Within r2SCAN+rVV10, La2 Mg1 Te5 Zn1 (No. 36) is found to have a formation energy per atom of -1.4 eV per atom. InSnTe2 (R-3m) was studied in r2SCAN+rVV10, where its optical dielectric constant (real part, 633 nm) equals 13 and its imaginary dielectric function ε2(633 nm) equals 47.